Simulation summary

## amorphous In-Ga-Zn-O (In:Ga:Zn = 4:2:3), In atom (bonded to 5 O; to 6 O without the defect; 2.24 Å from the defect) at an O vacancy (charge +2; the missing O was bonded to 2 In and 2 Zn; nearest metals In at 2.2 Å, Zn at 2.3 Å, Zn at 2.4 Å, In at 2.5 Å and In at 3.4 Å)
LAK on r2SCAN geometries results
remark: such values missed their lab check, which had only other elements; a learned potential made the glass
quadrupole coupling constant C_Q of ¹¹⁵In: -251 MHz

## polar orthorhombic (Pca21) ZrO2 with Y on 6.25% of the cation sites and compensating vacancies on 1.56% of the O sites, with the dopants filling adjacent cation planes in turn, normal to the polar phase's c axis, stress-free, Zr30Y2O63 cell
r2SCAN results
cell length a: 5.279 angstrom
b: 5.094 angstrom
c-axis lattice constant: 5.130 angstrom

## elementary step SiHI3* + * → SiI3* + H* on tetragonal MoSi2(112) with Si termination
RPBE//rev-vdW-DF2 results
remark: a pose with a barely broken bond is lower; further bonds break past the saddle; the reactant is unbound in this method, so this means little
reaction barrier measured from the adsorbed reactant: 0.24 eV

## monoclinic (P21/c) HfO2, clamped to the polar phase's (101) plane at +2% biaxial strain, in its own lowest orientation
PBEsol results
remark: not checked against measurements
mean strain-clamped static permittivity, electronic plus ionic: 18.4
static permittivity normal to the film (at fixed strain, with its long axis at about 45° to the film's normal, its twofold axis in the film's plane and the normal within its obtuse angle): 20.5
orientationally averaged ε_∞: 5.11
smallest principal value of ε_r^S (static): 15.6
second-largest principal static permittivity at constant strain: 18.3
largest principal low-frequency dielectric constant, clamped (fixed strain): 21.2

## C impurity at the coincidence-matched Cu(111)/Ta(110) (bcc) heterointerface, most stable interstitial site, one solute atom per 0.78 nm², matched at 14:10 surface cells, rotated by 10.2°, Ta strained by 3.1% and -2.7%
r2SCAN results
remark: not checked against measurements; an idealized interface, with no sites tried inside the Ta
segregation energy relative to an interstitial site in bulk Cu (negative = favorable segregation): -3.35 eV

## one Cr atom on free-standing monolayer 1H-MoSe2 with a vacancy of one Mo and all its six Se neighbours
rev-vdW-DF2 on r2SCAN+rVV10 geometries results
remark: not checked against measurements; the empty opening is metastable; a trap on the path costs more to leave; assumes that the spin changes freely; leaving the opening costs more
activation energy for penetration of the sheet from the site where it lands: 0.10 eV

## the gas-phase reaction WOCl2 → WCl2 + O
PBE0-D3(BJ) results
remark: not checked against measurements; a ground state's spin is unsure
enthalpy of reaction at 298 K: 716.2 kJ mol⁻¹
reaction entropy change, ΔS_r, at 298 K and 1 bar: 138 J/(mol K)

## bixbyite indium oxide, Mg in an interstitial position
r2SCAN with HSE06 band edges results
remark: a further charge may be stable; a lower state may be missing
highest stable charge q: 2 e
lowest value of q among the stable charge states: 0.00 e